Calculated properties

CH3N3O2S (P-1)
functional: HSE06+D3(BJ)
calculated direct band gap: 5.904 eV

Na2AgP (Cmcm)
functional: r²SCAN
calculated direct band gap: 1.047 eV